Computed values

Calculations on AlCo2Mn5 (P4/nmm) with r2SCAN yield a shear modulus of 77 GPa and an E-modulus of 190 GPa.

With r2SCAN, we obtain for AlCo5Si2 (Immm) a shear modulus of 112 GPa and an E-modulus of 286 GPa.

Calculations on Mg2Sb2O7 (Fd-3m) with r2SCAN yield a shear modulus of 104 GPa and an E-modulus of 257 GPa.

With r2SCAN, we obtain for BeCo2ScB2 (P6/mmm) a shear modulus of 117 GPa and an E-modulus of 289 GPa.

Calculations on Fe12O15(OH)6·H2O (C2) with r2SCAN+U+rVV10 yield a shear modulus of 34 GPa and an E-modulus of 90 GPa.

Calculations on Ni2CoMnGe2 (P-3m1) with r2SCAN yield a shear modulus of 72 GPa and an E-modulus of 188 GPa.

Calculations on Hf5GaAs3 (P63/mcm) with r2SCAN yield a shear modulus of 80.4 GPa and an E-modulus of 203 GPa.

Calculations on MoScCa3O6 (R-3c) with r2SCAN yield a shear modulus of 58 GPa and an E-modulus of 151 GPa.

Calculations on La6Gd2O11 (Pm) with r2SCAN yield a shear modulus of 36 GPa and an E-modulus of 97 GPa.

Calculations on orthorhombic CoMnSi with r2SCAN yield a shear modulus of 93 GPa and an E-modulus of 236 GPa.

Calculations on La2NiMnO6 (P21/m) with r2SCAN+U yield a shear modulus of 84 GPa and an E-modulus of 214 GPa.

Calculations on Zr2TeBr2 (P6_3/mmc) with r2SCAN+D4 yield a shear modulus of 18 GPa and an E-modulus of 47 GPa.

With r2SCAN+U, we obtain for Sr6BiFeB6O18 (R-3) a shear modulus of 44 GPa and an E-modulus of 113 GPa.

With r2SCAN, we obtain for rocksalt LaO (Fm-3m) a shear modulus of 65.9 GPa and an E-modulus of 170 GPa.

With r2SCAN, we obtain for Ir2MgLa2Ba2O12 (R-3) a shear modulus of 56 GPa and an E-modulus of 143 GPa.

With r2SCAN, we obtain for Mn2La3N6 (I4/mmm) a shear modulus of 77 GPa and an E-modulus of 199 GPa.

With r2SCAN+rVV10, we obtain for Sn3Li2S4 (R-3m) a shear modulus of 28 GPa and an E-modulus of 71 GPa.

With r2SCAN, we obtain for half-Heusler PtMnSb a shear modulus of 36 GPa and an E-modulus of 98 GPa.

Calculations on ZnGeAsP (I2_12_12_1) with r2SCAN+rVV10 yield a shear modulus of 49 GPa and an E-modulus of 123 GPa.

Calculations on ZnCu (P2_13) with r2SCAN yield a shear modulus of 7 GPa and an E-modulus of 20 GPa. In experiments on ZnCu (Pm-3m), the shear modulus is 36.9 GPa (298 K, Hill average of single-crystal elastic constants, ultrasonic). In experiments on ZnCu (bcc), the Young's modulus is 98.067 GPa (polycrystal).

Calculations on NbTa2C3 (Immm) with r2SCAN yield a shear modulus of 227 GPa and an E-modulus of 555 GPa.

Calculations on GaVPt2 (I4/mmm) with r2SCAN yield a shear modulus of 84.7 GPa and an E-modulus of 224 GPa.

With PBEsol, we obtain for Zr5Sb4 (P6_3/mcm) a shear modulus of 57 GPa and an E-modulus of 147 GPa.

Calculations on HgMoSe2 (R3m) with r2SCAN+rVV10 yield a shear modulus of 19 GPa and an E-modulus of 51 GPa.